DFT results

Formula  Symmetry  System  Theory  Remark  Result
trigonal gallium aluminum phosphide Ga$_{2}$AlP$_{3}$  No. 156  biaxially strained by -1% in the (0001) plane  PBEsol  -  lattice strain Δd/d$_{0}$ of the (0001) planes 0.511 %
rhombohedral nickel tin lead sulfide Ni$_{3}$SnPbS$_{2}$  No. 166  biaxially strained by +1% in the (0001) plane  PET-MAD-S 1.6 (machine-learned potential)  -  total energy per atom referenced to zero strain 0.860 meV per atom; avg. in-plane stress (+ = tension) 0.798 GPa
orthorhombic InAlPAs  No. 25  -  r2SCAN0  -  calculated band gap 2.52 eV
SnSSe  -  2D form, -1.2% uniaxial strain along the shortest lattice vector  optB88-vdW  doubtful  valence band maximum below the vacuum level 6.81 eV